DFT results

gas-phase reaction PBr3 + NH3 → PBr2(NH2) + HBr by PBE0-D3(BJ) -> transition-state imaginary wavenumber (magnitude) 300 cm^-1, N-H distance of the breaking bond at the TS 1.217 Å, P-Br distance of the breaking bond at the TS 3.279 Å, interatomic distance between bromine and hydrogen in the transition state, for the bond that forms 1.753 Å, interatomic distance between phosphorus and nitrogen in the transition state, for the bond that forms 1.794 Å
gas-phase reaction Sn(OiPr)4 + H2S → Sn(OiPr)3(SH) + iPrOH by PBE0-D3(BJ) -> transition-state imaginary wavenumber (magnitude) 726 cm^-1, S-H distance of the breaking bond at the TS 1.525 Å, Sn-O distance of the breaking bond at the TS 2.043 Å, interatomic distance between oxygen and hydrogen in the transition state, for the bond that forms 1.350 Å, interatomic distance between tin and sulfur in the transition state, for the bond that forms 2.741 Å
gas-phase reaction B(vinyl)3 → BH(vinyl)2 + C2H2 by PBE0-D3(BJ) -> transition-state imaginary wavenumber (magnitude) 89 cm^-1, C-H distance of the breaking bond at the TS 2.429 Å, B-C distance of the breaking bond at the TS 2.377 Å, interatomic distance between boron and hydrogen in the transition state, for the bond that forms 1.205 Å
gas-phase reaction V(NEtMe)4 + H2O → V(NEtMe)3(OH) + HNEtMe by PBE0-D3(BJ) -> transition-state imaginary wavenumber (magnitude) 656 cm^-1, O-H distance of the breaking bond at the TS 1.135 Å, V-N distance of the breaking bond at the TS 2.063 Å, interatomic distance between nitrogen and hydrogen in the transition state, for the bond that forms 1.348 Å, interatomic distance between vanadium and oxygen in the transition state, for the bond that forms 2.238 Å